Simulation summary

- InGaZnO4 quenched into the amorphous state at 270 K ps⁻¹, O atom (neighbours Ga at 1.98 Å (which has 6 O), Ga at 1.99 Å (4 O), In at 2.26 Å (5 O), In at 2.47 Å (5 O); 2.49 Å from the defect) at an O vacancy holding one H (charge -1; as H on metal; the missing O was bonded to 1 In, 1 Ga and 2 Zn; nearest metals Ga at 1.9 Å, In at 2.2 Å, Zn at 2.2 Å, Zn at 2.7 Å and Zn at 3.6 Å): HSE06 on r²SCAN geometries (remark: such values missed their lab check; a learned potential made the glass; it may ionize in a larger cell; metals trap two of the electrons, and in HSE06 such forms are almost never as stable as charge +1) ¹⁷O quadrupole coupling C_Q (eQV_zz/h) 3.47 MHz, η_Q 0.65
- amorphous In-Ga-Zn oxide (In:Ga:Zn = 1:2:1), O atom (bonded to 1 Ga and 2 Zn at 1.85 to 1.97 Å), defect-free, quenched sample 3: r2SCAN meta-GGA (remark: such values missed their lab check; a learned potential made the glass) ¹⁷O quadrupole coupling C_Q (eQV_zz/h) 5.15 MHz, η_Q 0.29